First-principles data

Crystal	System	Theory	Remark	Tantalum 4f7/2 core-electron binding energy shift (ΔCEBE) from the same level in the substrate [eV]	Initial-state Ta 4f7/2 chemical shift referenced to the substrate signal [eV]	Ta 4f7/2 final-state shift vs. the substrate line [eV]
bare θ-TaN(0001), ending in Ta	surface Ta atom (bonded to 3 N; level with the surface's top heavy atom; one of 12 alike)	r²SCAN ΔSCF on r²SCAN+rVV10 geometries	its lab check passed, but had no case like this	-0.92	-0.41	-0.51